r²SCAN run on InGaZnO4 with an amorphous structure, Ga atom (neighbours O at 1.86, 1.91, 1.93, 1.95 and 2.17 Å; nearest metal Ga at 2.76 Å), defect-free, quenched sample 8 (remark: not checked against measurements; a learned potential made the glass) finished: initial-state Ga 1s core-level shift (CLS) from the mean Ga binding energy in the defect-free film = 0.29 eV